Computed values

With LAK with a full core hole on r²SCAN geometries, we obtain for an O atom (neighbours Zn at 1.86 Å (which has 3 O), Ga at 1.87 Å (4 O), Ga at 1.91 Å (4 O); 2.46 Å from the defect) at an O vacancy (charge 0; the missing O was bonded to 2 Ga and 2 Zn; nearest metals Ga at 1.4 Å, Zn at 1.6 Å, Zn at 2.3 Å, Ga at 2.4 Å and Zn at 3.5 Å) in InGaZnO4 in the amorphous state (remark: such values missed their lab check; a learned potential made the glass) an O K-edge absorption onset shift relative to the same atom without the defect of 0.04 eV and an O K-edge XAS centroid shift vs. the same atom in the defect-free structure of 0.03 eV.